r²SCAN gives an Ir substitutional on Ru (Ir_Ru) (next to 6 Sc and 2 Sn) in Sc-Ru-Sn compound Sc2Ru3Sn in P-3m1, trigonal (1 in every 18 substituted) a substitution energy of -1.0 eV. PBEsol gives a (11-20) slab of Co-Ag-Cu compound CoAg3Cu2 in P3m1, trigonal (4.1 Å slab) a spin polarisation near the Fermi level of -35.72 % and a largest spin moment on one atom of 1.883 μB. HISS gives FrAgSnF6 in P312 a volume of 23 Å³/atom. HSE06 predicts that NaCuBrI (11-20) in P3m1, trigonal (4.3 Å slab) has an ionization potential of 5.9 eV. vdW-DF-cx gives IrAsTe in P2_13, cubic (remark: doubtful: it includes the strain energy of another functional's geometry) a formation energy of -0.4 eV/atom. PET-MAD-S 1.6 (machine-learned potential) gives PoGa2Se4 (100) in I4/m, tetragonal (7.5 Å slab) a surface energy of 0.3 J/m2. r²SCAN+rVV10 gives a neutral Cs vacancy defect (Vac_Cs) in Cs2GeAs2 in Ibam, orthorhombic (30-atom supercell) (remark: doubtful: the moment doesn't fit the electron count, so bands are partly filled on this k-mesh) a net spin moment of the cell of 0.778 μB and a largest spin moment on one atom of 0.085 μB. HSE06+D3(BJ) predicts that a Ru substitutional on Ta (Ru_Ta) (site 1 of 3) in 4Ha-TaSe2 (1 in every 16 substituted) (remark: doubtful: the cells may differ in a second way, such as a distortion that only some of them made, so their differences needn't come from the stated change) has a density of states within about 0.4 eV of the Fermi level of 0.372 states/eV per atom. MACE-MPA-0 (machine-learned potential) predicts that Mg6S5Se in R3 has a shear modulus (Hill average) of 17.65 GPa, a Young's modulus (Hill average) of 47.55 GPa, an elastic constant C11 of 77.39 GPa, an elastic constant C12 of 45.20 GPa, an elastic constant C13 of 37.74 GPa and an elastic constant C33 of 72.00 GPa. vdW-DF-cx gives the Hf-Mn compound Hf4Mn in I4/m, tetragonal a density of states within about 0.2 eV of the Fermi level of 0.961 states/eV per atom. HISS predicts that a (010) slab of Sc-Ir-Co-Ga compound Sc2IrCoGa4 in Amm2, orthorhombic (6.1 Å slab) has a density of states within about 0.2 eV of the Fermi level of 0.538 states/eV per atom. r²SCAN gives a (100) slab of lanthanum nickel telluride La5NiTe2 in Pbam, orthorhombic (4.0 Å slab) a surface energy of 0.7 J/m2. rev-vdW-DF2 gives Ti6TeSe5 in Cmm2, orthorhombic (remark: doubtful: it relaxed to a cell whose proportions differ from the given one's by over 8%) a formation energy of -1.1 eV/atom. LDA predicts that a slab cut parallel to the (100) plane of barium magnesium fluoride Ba2MgF6 (approximately 8 Å thick, indexed in the unit cell of the ordered structure) has an ionization potential of 7.2 eV. HSE06 predicts that a (100) slab of barium strontium cadmium arsenide BaSrCdAs2 in Cmc2_1, orthorhombic (4.5 Å slab) has an ionization potential of 2.9 eV. PBEsol0 predicts that a neutral In-on-P antisite defect (In_P) (next to 4 Al) in indium aluminum phosphide InAl5P6 in C222, orthorhombic (24-atom supercell) (remark: doubtful: a missing or small moment may come from starting with too little spin, or none) has a computed widest gap near the Fermi level of 0.502 eV, a computed gap between filled and empty levels of 0.000 eV, a net spin moment of the cell of 0.000 μB and a largest spin moment on one atom of 0.000 μB.